DFT results

formula, symmetry, system, method, remark, result
amorphous-phase Ga₂O₃, -, "Ga atom (neighbours O at 1.81, 1.87, 1.97 and 2.17 Å; nearest metal Ga at 2.98 Å; 1.86 Å from the defect) at an O vacancy (charge +1; the missing O was bonded to 3 Ga; nearest metals Ga at 1.7 Å, Ga at 1.9 Å, Ga at 2.5 Å, Ga at 3.0 Å and Ga at 3.5 Å)", r²SCAN, a learned potential made the glass; this form is never the stable one in HSE06, local s spin magnetization inside the PAW sphere 0.034 electrons; p-electron spin moment of the atom within its PAW sphere 0.060 electrons; d-projected spin population within the atomic PAW sphere 0.013 electrons
amorphous Ta2O5 with 4.7 OH per nm², -, "inhibitor layer of butanethiol (bound by BuSH + OH* → C4H9S* + H2O), 1.27 nm² cell, 0.8 molecules per nm²", r²SCAN+rVV10, one patch of a glass that a learned potential made; the slab has a lower form, HOMO level of the slab relative to vacuum -5.38 eV; E_CBM − E_vac of the slab -3.01 eV
CaTiO₃ perovskite with 1 Mg on Ti sites and 1 oxygen vacancy per 8 f.u., -, "lowest arrangement found, stress-free, space group P1, pseudocubic axes a ≤ b ≤ c, single domain at 0 K and fixed strain", PBEsol, "the same calculation in r2SCAN+rVV10 missed its lab check; the cell is polar, so this may be a frozen ferroelectric's response; r2SCAN+rVV10 overestimates undoped CaTiO3's permittivity", average static permittivity ⟨ε_s⟩ 142; ε_s along a 120; total (electronic + ionic) dielectric constant along b 155; ε_c(0) 152
the gas-phase dissociation MoO2Cl2(NHMe2) → MoOCl2(NHMe2) + O, -, -, ωB97M-V//ωB97X-D3(BJ), not checked against measurements; a ground state's spin is unsure, energy required to break the bond at T = 0 K 5.30 eV
diamond cubic Si, Fd-3m, "C on Si's site next to a vacancy of Si, charge -1, spin 1/2, about Cs symmetry, nucleus: Si with 4 Si at 2.35 to 2.36 Å, 3.81 Å from the atom with the most spin, mean of 2 alike", r²SCAN on HSE06 geometries, the isotropic part lacks core polarization, isotropic hyperfine constant a(²⁹Si) -34.8 MHz; anisotropic ²⁹Si hyperfine constant b (A∥ = a + 2b) -4.81 MHz
gas-phase reaction cyclo[CH2CH2CH2CH2CH2CH2CHCH] → cyclo[CH2CH2CH2CHCHCH2CHCH] + H2, -, -, RPBE//PBE0-D3(BJ), not checked against measurements, reaction enthalpy at 298 K 88.7 kJ mol⁻¹
trigonal SiO₂, "P3₁21, #152", "α-quartz structure, in biaxial tension in (10-10), equal strains in the plane, free along its normal", PBEsol, "past the peak, where the crystal may have given way", mean in-plane true stress σ_∥ (biaxial ε = 22.5%) 22.5 GPa
gaseous RuH4, -, name: ruthenium tetrahydride, r²SCAN-D4//ωB97X-D3(BJ), not checked against measurements, "VIE 8.71 eV; ionization energy (adiabatic, cation rearranged) 8.16 eV; VEA 0.37 eV; adiabatic electron affinity 0.88 eV; vertical detachment energy (VDE) of the anion 1.94 eV"
ZrN, Fm-3m, "dissolved Al, rich limits set by the pure elements or spontaneous vacancies, ignoring other compounds", RPBE on r²SCAN geometries, not checked against measurements, "equilibrium activation energy for diffusion by the interstitial mechanism, relative to its most stable site (Zr-rich limit) 8.02 eV; equilibrium activation energy for diffusion by the interstitial mechanism, relative to its most stable site (N-rich limit) 9.99 eV"
Si (Fd-3m) with In on 1.56% of the Si sites (7.7×10²⁰ cm⁻³), -, "periodic array of neutral dopants, at the undoped r2SCAN lattice, no spin-orbit coupling", TASK on r²SCAN geometries, the same calculation in HSE06 missed its lab check, calculated ΔE_g on doping (host-like band edges) -0.155 eV
hydrolytic cleavage of the silicon–carbon bond of the low-k organosilicate model compound SiF₃-CH₃ by H₃O⁺ in aqueous acid, -, "3 further explicit waters, etchant at 1 mol/L, associative path", DLPNO-CCSD(T)/CBS//B3LYP-D4 plus ωB97M-V/SMD solvation, "this method missed its lab check; probably too high, as the hydronium must stay beside the bond", activation free energy at 25 °C (largest rise from the reactants or any earlier minimum) 198.6 kJ mol⁻¹; log10 of the per-bond transition state theory rate in s⁻¹ at 25 °C in 1 M etchant -22.0
clean molybdenum (110) surface, -, "reaction [C6H5N]H* + MoO2Br2 → [C6H5N]MoO2Br* + HBr at a full inhibitor layer of aniline (bound by aniline → C6H6N* + ½ H2; 2.6 per nm²), 1.54 nm² cell, gas at 10 Pa", transition-state theory on optB88-vdW//r²SCAN+rVV10, not checked against measurements; with estimated vibrations, "base-10 logarithm of the per-site net rate in s⁻¹ at 250 °C, assuming no competing reactions -5.7; base-10 logarithm of the per-site net rate in s⁻¹ at 400 °C, assuming no competing reactions -4.7; base-10 logarithm of the per-site net rate in s⁻¹ at 550 °C, assuming no competing reactions -4.1"
adsorbed pyridine on the bare Rh(111) surface, -, "coverage 1.01 per nm², intact", r²SCAN+rVV10, -, surface distortion energy 0.32 eV; deformation energy of the adsorbate 1.07 eV; adsorbate-surface interaction energy E_int at the adsorbed geometry -4.10 eV; dispersion component of the adsorption energy from the nonlocal correlation functional -0.69 eV
gaseous NbF4(NHMe), -, name: tetrafluoro(methylamido)niobium, ωB97M-V without VV10//ωB97X-D3(BJ), not checked against measurements, "α_iso (static, electronic) 9.46 Å3"
adsorbed SiClF₃ on Si-terminated CoSi₂(111), -, -, optB88-vdW//rev-vdW-DF2, the same calculation in rev-vdW-DF2 missed its lab check on binding energies, "adsorption Gibbs free energy ΔG_ads(T, p) at T = 200 °C and p = 10 Pa, harmonic approximation 0.82 eV; adsorption Gibbs free energy ΔG_ads(T, p) at T = 300 °C and p = 10 Pa, harmonic approximation 1.04 eV; adsorption Gibbs free energy ΔG_ads(T, p) at T = 400 °C and p = 10 Pa, harmonic approximation 1.27 eV"
Σ37 (610)[001] symmetric tilt grain boundary in rock-salt MgO, -, -, r²SCAN, "from thin grains and few k-points, so it can be tenths of an eV off", topmost occupied level with respect to the bulk VBM 0.05 eV; lowest empty level referenced to the bulk CBM -1.54 eV
2H-MoTe₂, "P6₃/mmc, #194", "antimony substituting for tellurium, with the pure elements as reservoirs", rev-vdW-DF2 with HSE06 band edges, not checked against measurements, formation energy ΔE_f with the Fermi level at the center of the bandgap 0.90 eV; favoured charge state with the Fermi energy at the middle of the band gap -1 e
unsupported (111) thin film of brookite-phase TiO₂ with 4 cation layers, -, "indexed on a 9.2 × 5.4 × 5.1 Å cell, bare", LDA on r²SCAN+rVV10 geometries, not checked against measurements; these methods wrongly put other TiO2 phases below rutile, "energy difference ΔE relative to the bulk tetragonal rutile (P42/mnm) phase 290.7 meV per cation; E_rel of the parent bulk (ref. bulk rutile, P42/mnm) -31.7 meV per cation"
EtSH adsorbed on bare C54-TiSi2(001), -, "coverage 0.64 per nm², intact", rev-vdW-DF2, "the thin slab distorts; the surface is metastable, as it has a lower form", shortest bond from adsorbate S to surface Ti 2.56 Å
amorphous Al₂O₃ surface with an OH density of 7.2 nm⁻², -, "reaction C4H10O3P* + H* → C4H10 + HO3P* at a full inhibitor layer of butylphosphonic acid (bound by BuPO3H2 + OH* → PC4H10O3* + H2O; 5.4 per nm²), 1.11 nm² cell", transition-state theory on optB88-vdW//r²SCAN+rVV10, r2SCAN+rVV10 missed its lab check on layers' densities and losses; a higher saddle may lie on the way; one patch of a glass that a learned potential made; other bonds change too; the loss may only thin the layer; the slab has a lower form; with estimated vibrations, "base-10 logarithm of the per-site net rate in s⁻¹ at 150 °C, assuming no competing reactions -26.3; base-10 logarithm of the per-site net rate in s⁻¹ at 250 °C, assuming no competing reactions -18.8; base-10 logarithm of the per-site net rate in s⁻¹ at 350 °C, assuming no competing reactions -13.7; base-10 logarithm of the per-site net rate in s⁻¹ at 450 °C, assuming no competing reactions -10.0"
ZnO in the P63mc structure containing 8.8×10²⁰ fluorine impurities per cubic centimeter on 2.08% of the oxygen lattice positions, -, "periodic array of neutral dopants, at the undoped r2SCAN lattice, no spin-orbit coupling", TASK on r²SCAN geometries, the same calculation in HSE06 missed its lab check, "band-filling shift of the absorption edge for as many electrons in the rigid bands of the dopant-free host 1.097 eV; rigid-band electron optical effective mass of the undoped host at equal carrier density 0.432 m₀; ħω_p (unscreened, undoped host in the RBA, equal electron density) 1.68 eV"
MoI₄* + SiI₃* → MoI₃* + SiI₄* on tetragonal MoSi₂(112) (Si termination), -, -, rev-vdW-DF2, this method puts whole depositions too far uphill; an adsorbate has partly split, ΔE of reaction with adsorbates at infinite separation -1.49 eV
Pca2_1 Hf₀.₅Zr₀.₅O₂ (001) slab in vacuum (8 cation layers), -, "polar axis c, Hf and Zr in alternate planes, bare, faces named by its polarization as cut", r²SCAN+rVV10, "not checked against measurements; the film left that phase as it relaxed, and what it became depends on the search", mean cation–anion bond length in cation layer 7 (numbered from the positively polarized face) 2.095 Å; mean cation–anion bond length in cation layer 8 (numbered from the positively polarized face) 2.040 Å
"CH₃I(ads) → CH₃(ads) + I(ads) on TiSi(210) (Si termination, b < c < a setting)", -, -, r²SCAN+rVV10//rev-vdW-DF2, not checked against measurements, ΔE of reaction with adsorbates at infinite separation -0.95 eV
Al(CH₃)I(a) → Al(CH₃)(a) + I(a) on Al₃Sc(111)-Al/Sc, -, -, harmonic transition-state theory on RPBE//rev-vdW-DF2, -, "base-10 logarithm of the forward reaction rate constant in s⁻¹ at 200 °C 11.8; base-10 logarithm of the forward reaction rate constant in s⁻¹ at 300 °C 12.0; base-10 logarithm of the forward reaction rate constant in s⁻¹ at 400 °C 12.1; log10 of the reverse rate constant in s⁻¹ at 300 °C, per site at unit coverages 10.7"
non-crystalline In–Ga–Zn oxide with [In]:[Ga]:[Zn] = 3:2:1, -, "Ga atom (bonded to 6 O; 2.44 Å from the defect) at interstitial H (charge +1; as a hydroxyl; nearest metals Ga at 2.4 Å, In at 2.6 Å, Zn at 2.6 Å, Ga at 2.8 Å and In at 3.1 Å)", HSE06 on r²SCAN geometries, such values missed their lab check; a learned potential made the glass, ⁷¹Ga quadrupole coupling constant (C_Q) 6.8 MHz
amorphous HfO₂ surface with an OH density of 6.7 nm⁻², -, "reaction O-H* + SiMe(NMe2)3 → O-SiMe(NMe2)2* + HNMe2 (SiMe(NMe2)3 = tris(dimethylamino)(methyl)silane), 1.19 nm² cell, gas at 10 Pa", transition-state theory on ωB97M-V//r²SCAN+rVV10, r2SCAN+rVV10 missed its lab check on sticking probabilities; one patch of a glass that a learned potential made, "base-10 logarithm of the per-site net rate in s⁻¹ at 150 °C, assuming no competing reactions -3.4; base-10 logarithm of the per-site net rate in s⁻¹ at 250 °C, assuming no competing reactions -3.6; base-10 logarithm of the per-site net rate in s⁻¹ at 350 °C, assuming no competing reactions -3.7; base-10 logarithm of the per-site net rate in s⁻¹ at 450 °C, assuming no competing reactions -3.7"
non-crystalline In–Ga–Zn oxide with [In]:[Ga]:[Zn] = 5:1:3, -, "In atom (bonded to 5 O; 3.90 Å from the defect) at an O vacancy holding one H (charge +1; as H on metal; the missing O was bonded to 2 In and 1 Zn; nearest metals In at 2.1 Å, In at 2.1 Å, Zn at 2.2 Å, In at 3.2 Å and Zn at 3.2 Å)", r²SCAN, "such values missed their lab check, which had only other elements; a learned potential made the glass", ¹¹⁵In C_Q 176 MHz; asymmetry parameter of the nuclear quadrupole interaction 0.32
CH₂NH adsorbed on the Ir(111) surface, -, -, rev-vdW-DF2, -, ZPE change on adsorption 0.09 eV; Bader charge on the adsorbate (net) -0.29 e; adsorption-induced work function change at a coverage of one adsorbate per 1.03 nm² -0.67 eV; upper end of the adsorbate's harmonic vibrational spectrum 3339 cm^-1
gas-phase reaction Al(CH3CH(CH3)O)(CH3)2 + cyclo[CH2SiH2CH2SiH2] → Al(CH2SiH2CH2SiH2OCH(CH3)2)(CH3)2, -, second reactant: a molecular model of a carbosilane ring of two Si; surface modeled: a low-k organosilicate, ωB97X-D3(BJ), "the new group bends back onto the metal, which a surface may not allow; the bond is only partly broken in the product", "Δ_rS(298 K, 1 bar) -208.3 J/(mol K); ΣZPE(products) − ΣZPE(reactants) 10.6 kJ mol⁻¹"
SrTiO₃ (perovskite), -, "(001) film clamped to the lattice of BaSnO3, space group Ima2, pseudocubic axes a ≤ b", PBEsol, "not checked against measurements; the cell is polar, so this may be a frozen ferroelectric's response; omits the quantum motion that keeps real SrTiO3 non-polar", ionic polarization P_ion (nominal charges) 45.8 μC/cm²
amorphous-phase InGaZnO₄, -, "O atom (bonded to 1 In, 1 Ga and 2 Zn; 2.65 Å from the defect) at an O vacancy holding one H (charge -1; as H on metal; the missing O was bonded to 2 In, 1 Ga and 1 Zn; nearest metals In at 1.6 Å, In at 2.0 Å, Zn at 2.2 Å, Ga at 3.3 Å and Ga at 3.4 Å)", HSE06 on r²SCAN geometries, "such values missed their lab check; a learned potential made the glass; metals trap two of the electrons, and in HSE06 such forms are almost never as stable as charge +1; the sign means little, as η is near 1", ¹⁷O QCC (C_Q) 3.92 MHz